DFT results

thermal ALD of Mo on Mo(110) using MoO₂F₂ and SiH(CH₃)₃, doses: 10 Pa for 2 s then 100 Pa for 10 s, with 5 s purges by a mean-field microkinetic model on r2SCAN+rVV10//rev-vdW-DF2 (worse than guessing on published processes) (remark: this model missed its lab check; some by-products' volatility is assumed; saturation is unsure, as dense layers rebuild the surface; no growth of Mo, with solid SiO2 favoured; that may be false, as this functional puts deposition too far uphill) => net Mo growth per cycle (400 °C) 0.00 atoms/nm²